Simulation summary

| compound | space group | system | functional | remark | result |
|---|---|---|---|---|---|
| LaPtSi | I41md | - | DFT (PBE) | - | mean atomic volume 22 A^3/atom |
| Rb2I3Br3 | Pmn21 | - | r2SCAN+rVV10 | - | total magnetic moment per atom 0.0 μB/atom |
| SrCaIrH5 | P4/nmm | - | HSE06 hybrid DFT | - | computed smallest direct gap 1.32 eV |
| SrZrN2 | R-3m | - | r2SCAN meta-GGA | - | density 5.89 g cm⁻³; formation energy ΔEcp relative to the most competing phases -85 meV/atom; cohesive energy per atom 5.83 eV/atom |
| Zr4Se9S3 | Pm | gap: HSE06, wavelength: 589, thickness: 500 | an independent-particle absorption spectrum (r2SCAN+rVV10, shifted to HSE06's gap) | - | computed absorption onset relative to the band gap 0.37 eV; polarization-dependent absorption edge shift 0.33 eV; linear absorption coefficient at a wavelength of 589 nm 5.35 per μm; photovoltaic efficiency limit for an absorber thickness of 500 nm 21.5 %; n at 589 nm 3.54; refractive-index anisotropy at 589 nm 0.965 |
| Na2CuFe3O8 | C2/m | - | r2SCAN meta-GGA | the magnetic order is undecided | total magnetic moment per atom 0.0 μB/atom |
| CsVI3 | P63/mmc | - | r2SCAN meta-GGA | - | density 4.68 g cm⁻³; formation energy ΔEcp relative to the most competing phases -34 meV/atom; cohesive energy per atom 3.09 eV/atom |
| Gd3Pd2N3 | I4/mmm | - | DFT (PBE) | - | density 9.41 g cm⁻³; formation energy ΔEcp relative to the most competing phases 37 meV/atom; cohesive energy per atom 5.44 eV/atom; N(EF) 0.13 per eV per atom |